## zincblende GeSi, Bi substituting for Ge (BiGe), ordered structure, +1 charge state
r²SCAN results
distance of the bismuth atom from its nominal lattice position: 0.01 Å

## wurtzite AlN, Bi atom occupying an Al lattice site, neutral charge state
r²SCAN results
distance of the bismuth atom from its nominal lattice position: 0.06 Å